[Ni(C₆H₈N₃O₂)(H₂O)₃]+ in aqueous media, octahedral, triplet, ligand bound by 1 amine N, 1 carboxyl O and 1 ring N, protonated at ring N; ligand, in any protonation state: L-histidinate / ωB97M-V/SMD//B3LYP-D4 with no outer waters / Ni-N(ring) bond order (Wiberg): 0.23 / Wiberg bond index (WBI) for Ni–O(carboxyl): 0.19 / WBI(Ni–N_amine): 0.23 / Ni–OH2 Wiberg bond index: 0.14